Formula & Symmetry & Theory & Result \\
\hline
InAl3P2As2 & Pmm2 & GGA-PBE & reciprocal of the direction-averaged inverse hole effective mass 0.244 m0 \\
InBa2NbO6 & P4/mmm & HSE06@PBE & calculated minimum vertical band gap 3.421 eV \\